First-principles data

Within ωB97X-D3(BJ), the gas-phase protolysis Cu(P(CH3)3)(acac) + HI → Cu(P(CH3)3)I + Hacac (Hacac: acetylacetone (enol), acac: acetylacetonate) is found to have a Cu-O distance (reacting bond in the first reactant) of 1.99 Å, a Cu-O Mayer bond order (reacting bond in the first reactant) of 0.83, a Hirshfeld charge on the Cu in the first reactant of 0.29 e, a H-I distance (reacting bond in the second reactant) of 1.61 Å and a H-I Mayer bond order (reacting bond in the second reactant) of 0.99.
the transition state of the gas-phase silylation Cu(dmap)2 + SiHCl3 → Cu(SiCl3)(dmap) + Hdmap (doublet path, step 1 of 2; Hdmap: 1-dimethylamino-2-propanol, dmap: 1-dimethylamino-2-propoxide) was studied in ωB97X-D3(BJ), where its Cu-O distance (bond that the reaction breaks) equals 1.97 Å, its Cu-O Mayer bond order (bond that the reaction breaks) equals 0.97, its H-Si distance (bond that the reaction breaks) equals 1.75 Å, its H-Si Mayer bond order (bond that the reaction breaks) equals 0.70, its Cu-Si distance (bond that the reaction forms) equals 3.53 Å and its Cu-Si Mayer bond order (bond that the reaction forms) equals 0.03.